DFT results

A neutral missing U atom in monoclinic UCaBa₂O₆ (space group P2₁/c) (40-atom simulation cell, with respect to the elemental phases) was studied in DFT (r2SCAN) (remark: doubtful: it includes the strain energy of another functional's geometry), where its defect formation enthalpy ΔHf equals 22.16 eV.

Within DFT (PBEsol), a neutral Zn-on-Ag antisite (site 2 of 4) in Ag9Zn2Al (space group P4/mmm) (24-atom cell, from the pure elements) (remark: doubtful) is found to have a defect formation enthalpy ΔHf of 0.05 eV.

A neutral O vacancy in LaAg2O4 (space group C2/c) (28-atom cell, from the pure elements) was studied in DFT (r2SCAN) (remark: doubtful: it includes the strain energy of another functional's geometry), where its defect formation enthalpy ΔHf equals 1.02 eV.

A neutral Zn vacancy in BaZnGa (space group Pnma) (24-atom cell, from the pure elements) was studied in hybrid DFT (HSE06) (remark: doubtful: it includes the strain energy of another functional's geometry), where its defect formation enthalpy ΔHf equals 0.90 eV.

Within r2SCAN+SOC, a neutral missing Y atom (next to 4 Pd and 4 Zn) in trigonal ZnPd₂Y₃ (space group P3̄m1) (36-atom simulation cell, with respect to the elemental phases) is found to have a defect formation enthalpy ΔHf of 1.86 eV.

Within SCAN+rVV10, a neutral native S interstitial in orthorhombic Cd₄SSe₃ (space group Amm2) (32-atom simulation cell, with respect to the elemental phases) (remark: doubtful: it includes the strain energy of another functional's geometry) is found to have a defect formation enthalpy ΔHf of 1.07 eV.

Within SevenNet-l3i5 (machine-learned potential), a neutral missing F atom (site 2 of 2) in CaIrO3-type sodium trifluorozincate (30-atom simulation cell, with respect to the elemental phases) is found to have a defect formation enthalpy ΔHf of 4.54 eV.

Within SevenNet-l3i5 (machine-learned potential), neutral antisite Hf on the Ti sublattice in monoclinic Ti₂HfMgO₇ (space group C2) (33-atom simulation cell, with respect to the elemental phases) is found to have a defect formation enthalpy ΔHf of -0.79 eV.